Computed values

crystal  space group  case  theory  remark  substitution energy [eV]
Ba4PI5  P-1  Se replacing I (site 3 of 3), 1-in-15 replacement  r2SCAN+D3(BJ)  doubtful: it includes the strain energy of another functional's geometry  1.34